With DFT (PBE), we obtain for the (110) surface of CoNi3B2 (space group Fmm2) (5.4 Å film) a surface energy of 2.4 J/m2.
Calculations on the (11-20) surface of Al5P4As (space group R3m) (5.8 Å film) with DFT-LDA yield a surface energy of 1.1 J/m2.
With DFT (PBEsol), we obtain for a (11-20)-oriented surface of CaIn$_{2}$P$_{2}$ (space group P6$_{3}$/mmc) (6.0 Å film) a surface energy of 0.9 J/m2.
With DFT-LDA, we obtain for a (010)-oriented surface of GeN$_{4}$Si$_{2}$ (space group P2$_{1}$/m) (6.0 Å film) (remark: doubtful: it includes the strain energy of another functional's geometry) a surface energy of 2.8 J/m2.
With MEAM (force field), we obtain for a (110)-oriented surface of Fe$_{2}$MnNi$_{3}$ (space group Pmmm) (4.0 Å film) a surface energy of 1.8 J/m2.
With DFT (PBE), we obtain for a (110)-oriented surface of Fe$_{2}$PdPt (space group Pmmm) (4.4 Å film) a surface energy of 1.6 J/m2.
With PET-MAD-S 1.6 (machine-learned potential), we obtain for a (010)-oriented surface of InN$_{6}$Sc$_{5}$ (space group Cmmm) (20.5 Å film) a surface energy of 1.4 J/m2.
With PBE+D3, we obtain for a (100)-oriented surface of AlIn$_{2}$Sb$_{3}$ (space group I-4m2) (4.5 Å film) (remark: doubtful: it includes the strain energy of another functional's geometry) a surface energy of 0.5 J/m2.
Calculations on a (100)-oriented surface of AsPTa (space group C2/m) (11.9 Å film) with r2SCAN meta-GGA (remark: doubtful: it includes the strain energy of another functional's geometry) yield a surface energy of 1.7 J/m2.
In the lab, Ag (Fm-3m) shows a mean surface energy of 1.14 J/m² (crystal-vapour). With SCC-DFTB (tight binding), we obtain for a (111)-oriented surface of Ag (silver) (space group Fm-3m) (7.2 Å film) a surface energy of 1.1 J/m2.
Calculations on the (010) surface of HfTiN2 (space group C2/m) (13.9 Å film) with DFT (PBEsol) yield a surface energy of 2.9 J/m2.
In experiments on TaC (phase not stated), the mean surface energy is 1.29 J/m² (1373 K). With DFT (PBEsol), we obtain for the (110) surface of rock-salt TaC (space group Fm-3m) (9.4 Å film) a surface energy of 3.6 J/m2.